First-principles data

Crystal	Space group	System	Functional	Remark	Result
Cu5Sn	Cmmm	-	DFT (r2SCAN)	-	density of states within about 0.2 eV of the Fermi level 0.278 states/eV per atom
AuMg$_3$Pd$_2$Sc$_3$(10$\bar{1}$0) surface	P$\bar{6}$2m	12.4 Å thick	hybrid DFT (HSE06)	-	density of states within about 0.2 eV of the Fermi level 0.660 states/eV per atom
Ga$_5$Ge(010) surface	Cmmm	11.9 Å thick	DFT (r2SCAN)	doubtful	density of states within about 0.2 eV of the Fermi level 0.388 states/eV per atom
In$_3$Ir(001) surface	Cmcm	8.7 Å thick	DFT (r2SCAN)	-	density of states within about 0.2 eV of the Fermi level 0.451 states/eV per atom
Mo$_5$Ta$_2$(10$\bar{1}$1) surface	R$\bar{3}$m	7.6 Å thick	HSE12s	-	density of states within about 0.2 eV of the Fermi level 0.684 states/eV per atom
Ag$_2$CrO$_2$	-	film, in (10$\bar{1}$0) orientation,, t ≈ 10 Å, outermost Ag atoms replaced with Au	hybrid DFT (HSE06)	-	density of states within about 0.2 eV of the Fermi level 0.128 states/eV per atom; spin polarisation near the Fermi level 37.96 %; largest spin moment on one atom 2.558 μB
Hf2Mn3Ge	P63/mmc	(10-10) surface, 8.5 Å film	DFT-PBEsol	-	density of states within about 0.2 eV of the Fermi level 1.158 states/eV per atom; spin polarisation near the Fermi level 18.10 %; largest spin moment on one atom 3.168 μB
Au$_3$Pt(100) surface	I4/mmm	4.1 Å thick	hybrid DFT (HSE06)	-	density of states within about 0.2 eV of the Fermi level 0.413 states/eV per atom
Co$_3$Zn(11$\bar{2}$0) surface	P$\bar{6}$m2	3.8 Å thick	DFT (r2SCAN)	-	density of states within about 0.2 eV of the Fermi level 0.609 states/eV per atom; spin polarisation near the Fermi level -50.84 %; largest spin moment on one atom 2.148 μB
IrNi	I4$_1$/amd	-	DFT (LDA)	-	density of states within about 0.2 eV of the Fermi level 1.119 states/eV per atom; mean Fermi velocity 3.421 10⁵ m/s
GeLaPRu$_2$(100) surface	I4mm	8.3 Å thick	hybrid DFT (HSE06)	-	density of states within about 0.2 eV of the Fermi level 0.312 states/eV per atom
AlMoTi$_2$(110) surface	P4/mmm	13.7 Å thick	DFT (r2SCAN)	-	density of states within about 0.2 eV of the Fermi level 0.893 states/eV per atom
Sr4Ca3Au2	C2/m	(010) surface, 6.2 Å film	BEEF-vdW	-	density of states within about 0.2 eV of the Fermi level 0.993 states/eV per atom
HfRhRuZr(110) surface	F$\bar{4}$3m	6.9 Å thick	hybrid DFT (HSE06)	doubtful	density of states within about 0.2 eV of the Fermi level 0.426 states/eV per atom
Ni$_5$Se$_2$Sn	I4/mmm	nanosheet, 2 ML	DFT (r2SCAN)	-	density of states within about 0.2 eV of the Fermi level 0.583 states/eV per atom
N$_4$Ti$_2$VZr(11$\bar{2}$0) surface	R$\bar{3}$m	4.5 Å thick	DFT (r2SCAN)	-	density of states within about 0.2 eV of the Fermi level 0.492 states/eV per atom